Computed values

crystal	symmetry	system	method	remark	result
Ga3Al2N4P	Cm	-	r²SCAN	-	a-axis lattice constant 10.86 Å; unit-cell parameter b 3.286 Å; c 8.046 Å; density 4.691 g/cc; mean nearest-neighbour (NN) spacing 1.967 Å; β (conventional cell) 120.3 degrees
Be2LiNaSb2	No. 164	uniaxial strain ε = +1.2% along [11-20]	DD-RSH-CAM	-	calculated lowest direct band-gap energy E_dir 2.018 eV
AlN	No. 225	+3.6% shear deformation between [110] and [001]	r²SCAN	-	strain energy per atom 11.29 meV per atom; shear stress τ 12.23 GPa
Li2O6TeTi	No. 146	-	SCAN+rVV10	doubtful	average electron effective mass 1.21 m_0
Zr4InB2S	P-6m2	-	mBEEF	doubtful: it includes the strain energy of another functional's geometry	formation energy from the elements -0.91 eV/atom
ordered PtS0.5Se0.5	No. 115	uniaxial strain ε = -3% along [110]	r²SCAN	-	calculated lowest direct band-gap energy E_dir 0.422 eV
La2Y2PSbBi2	P2/m	-	PET-MAD-S 1.6 (machine-learned potential)	-	bulk modulus B_0 52 GPa
Be2MgS2Se	No. 9	uniaxial strain ε = -1.2% along [001]	HSE06	-	longest Mg–X distance (X = first-shell neighbor) 2.529 Å; ⟨ε_⊥⟩ 0.302 %
Ga5RhSc	No. 123	-	PBEsol	-	bulk modulus B_0 104 GPa
NOCl	P21/c	-	HSE12	-	calculated energy gap 3.14 eV
CdHg6S7	R3m	-	Stillinger-Weber (force field)	without LO-TO splitting	highest phonon wavenumber at q = 0 (without LO–TO splitting) 367 1/cm
C4MoSi2V	No. 156	-	HSE06	-	C33 457.4 GPa; C44 44.00 GPa; ν_H 0.360; aggregate compressional wave velocity V_P 8.384 km s⁻¹; S-wave velocity of the polycrystalline material 3.920 km s⁻¹; elastic Debye temperature θ_D 591.1 K